Computed values

- isolated slab with 6 metal-atom layers built from bulk P21/c Hf0.5Zr0.5O2 in the (100) orientation, Hf and Zr in alternate planes, with 4 H2O taken up on each face per 27 Å² cell: HSE06 on r2SCAN+rVV10 geometries (remark: the same calculation in r2SCAN+rVV10 missed its lab check) surface energy (mean of both faces, relative to the crystal and free H2O at 0 K) -0.62 J/m², energy change from the bare film (per H2O taken up, negative if favorable) -0.998 eV
- As-doped 4H-SiC (P6₃mc, 1.56% of Si sites substituted, 7.6×10²⁰ cm⁻³), periodic array of neutral dopants, site beside 4 C (quasi-cubic), at the undoped r2SCAN lattice, site symmetry 3m, no spin-orbit coupling: HSE06 on r2SCAN geometries (remark: this method missed its lab check; another form is close in energy, and other methods may prefer it) theoretical change in the band gap on doping (between the host-like band edges) -0.044 eV
- InGaZnO4 (amorphous), In atom (neighbours O at 2.05, 2.05, 2.06, 2.18 and 2.34 Å; nearest metal Ga at 3.10 Å; 2.48 Å from the defect) at an O vacancy holding one H (charge 0; as H on metal; the missing O was bonded to 2 In and 1 Ga; nearest metals Ga at 2.1 Å, Ga at 2.3 Å, In at 2.5 Å, In at 2.7 Å and In at 3.4 Å): HSE06 on r2SCAN geometries (remark: a learned potential made the glass; it may ionize in a larger cell; this form is never the stable one in HSE06) net s spin on the atom (in its PAW sphere) 0.004 electrons, net p spin on the atom (in its PAW sphere) 0.002 electrons, net d spin on the atom (in its PAW sphere) 0.001 electrons
- one copper atom on an unsupported 1T-phase SnS2 monolayer with one sulfur vacancy on the upper side: HSE06+rVV10 on r2SCAN+rVV10 geometries (remark: the same calculation in r2SCAN+rVV10 missed its lab check) binding energy (at its deepest site, against the free atom, positive if bound) 3.40 eV, energy relative to the free atom (at the transition state for passing through) -1.71 eV, energy relative to an adatom on the pristine sheet (at its deepest site) -0.85 eV, energy relative to an adatom on the pristine sheet (at the transition state for passing through) 0.84 eV
- baddeleyite-type hafnium oxide, Hf-site Mg complexed with O-site N, charge +2, at a 3-fold site of O, C1 symmetry, local vibrational mode: the 2nd highest of 2, an asymmetric O-N-O stretch: r2SCAN meta-GGA share of the mode's kinetic energy (on the defect's N) 0.53, share of the mode's kinetic energy (on an O 1.38 Å from the defect's N) 0.31, share of the mode's kinetic energy (on an O 1.32 Å from the defect's N) 0.09
- HCl/Ge(100) at a coverage of 4.7 HCl per nm², starting from the clean p(2×2) buckled-dimer surface, 1.28 nm² cell: r2SCAN+rVV10 (remark: a rebuilt layer, which a real surface needn't reach; this method missed its lab check on level shifts) shift of the vacuum level from the unmodified surface (against the potential deep in the slab) 0.99 eV
- isolated Sc⁰–Mo⁰ atom pair, lowest electronic state found, classical scattering by the repulsive part of the potential, by centre-of-mass energy: scalar-relativistic LDA (remark: not checked against measurements) momentum-transfer cross section (at 100 eV) 3.73 Å², momentum-transfer cross section (at 300 eV) 2.38 Å², momentum-transfer cross section (at 1000 eV) 1.31 Å², momentum-transfer cross section (at 3000 eV) 0.650 Å²
- amorphous SiO2 with 4.1 OH/nm², trimethylaluminium adsorbed on a full inhibitor layer of bis(dimethylamino)dimethylsilane (bound by SiMe2(NMe2)2 + H* → SiC4H12N* + C2H7N; 2.1 per nm²), less one molecule per cell,, 1.45 nm² cell: HSE06-D3(BJ)//r2SCAN+rVV10 (remark: not checked against measurements; one patch of a glass that a learned potential made; the reference layer relaxed to a lower form; the slab has a lower form) molecular adsorption energy (negative if bound) -1.16 eV
- elementary step Al(C2H5)F* → AlF* + C2H5* on CoAl(110) with mixed Al/Co termination: rev-vdW-DF2 (remark: this method missed its lab check) activation barrier from the adsorbed reactant 0.25 eV
- Al (Fm-3m), jump of one solute Nb atom into a neighboring Al vacancy, 2.83 Å jump with fractional vector 0, 0.5, 0.5: PBEsol + a wind-force scattering model (remark: the same calculation in r2SCAN missed its lab check) electron-wind coefficient K, the wind's effective charge times the resistivity (negative if pushed along the electron flow) (current along the jump) -1237 μΩ cm
- anatase (titanium dioxide), O-site N, charge 0, spin 1/2, about C2v symmetry, nucleus: N with 3 Ti at 1.98 to 2.07 Å, part of the defect and with the most spin: HSE06 hybrid DFT (remark: this charge is never the stable one) isotropic ¹⁴N hyperfine coupling a 19.5 MHz, axial ¹⁴N hyperfine coupling b (A∥ = a + 2b) 35.9 MHz, quadrupole coupling eQVzz/h of ¹⁴N 5.87 MHz, field-gradient asymmetry η 0.04, net spin on the atom (in its Voronoi cell) 0.840 electrons, net s spin on the atom (in its PAW sphere) 0.017 electrons
- Cl_O defect in a-In-Ga-Zn-O with a cation ratio of In:Ga:Zn = 2:1:2, at an O site originally bonded to Zn at 1.88 Å, Ga at 2.07 Å, In at 2.16 Å, In at 2.34 Å: HISS (remark: a learned potential made the glass; not checked against measurements; one site in one model) reaction energy of filling the O vacancy (negative if favourable) (from ½Cl2, charge 0 when empty and +1 when filled, Fermi level at the conduction band minimum) -1.75 eV, reaction energy of filling the O vacancy (negative if favourable) (from ½Cl2, charge +2 when empty and +1 when filled, Fermi level at the conduction band minimum) -1.42 eV
- zinc-blende GeSi, Na interstitial, ordered model, charge +1, no free-carrier scattering, 1e20 defects/cm³: r2SCAN + T-matrix and Boltzmann transport (remark: this method missed its lab check on dopants that give free carriers; the real, disordered material conducts heat much less well) lattice thermal conductivity at 300 K (with only the defect's force-constant change, as if it had no mass) 87.9 W/(m K)
- amorphous phase of AlN, reaction Al-N + HCl → Al-Cl + H-N of one molecule with one Al-N bond, at one 1.86 Å bond picked for a low transition state and for a low product, with the attacked Al bonded to 4 N, and the leaving N to 4 Al at angles of 86°, 107° and 162° to the bond: r2SCAN+rVV10 (remark: this method missed its lab check on reaction energies; a learned potential made the glass; other bonds change too; the search is unsure in glasses with a metal; the molecule falls apart with no barrier; the attacked bond doesn't fully break) free energy of reaction (each gas at 1 bar, 25 °C) -0.14 eV, free energy of reaction (each gas at 1 bar, 400 °C) 0.48 eV, free energy of reaction (each gas at 1 bar, 900 °C) 1.28 eV
- isolated V⁰–Zr⁰ atom pair, lowest electronic state found, spin-unrestricted: scalar-relativistic LDA (remark: unlike r2SCAN's) net number of unpaired spins (1.6 Å apart) 3
- WC-type zirconium monotelluride, r2SCAN structure: r2SCAN with spin–orbit coupling (remark: its Fermi surface is small, so slight doping could change this greatly) product ρλ of resistivity and mean free path (constant mean free path, along a) 208 ×10⁻¹⁶ Ω m², product ρλ of resistivity and mean free path (constant mean free path, along c) 137 ×10⁻¹⁶ Ω m², product ρλ of resistivity and mean free path (constant mean free path, from the conductivity's mean over directions) 177 ×10⁻¹⁶ Ω m²